Computed values

compound  space group  case  method  density of states N(E) averaged over approximately EF ± 0.2 eV [states/eV per atom]
orthorhombic ordered NiGe0.5Si0.5  Pmn21  (100) face, d_slab = 5.1 Å  PBEsol  0.441
4H(b)-tantalum(IV) selenide  -  two-dimensional structure, number of layers: 4  rev-vdW-DF2  0.657